Calculated properties

r²SCAN+U run on FeO4Zr (C2/c) finished: maximum local magnetic moment = 3.28 μB, net magnetization = 0.00 T, lowest energy among non-FM spin configurations, referenced to FM = -10.7 meV per magnetic atom
r2SCAN run on ScNiAs (F-43m), (331) surface, no spin (remark: may be polar) finished: specific surface energy = 1.84 J/m²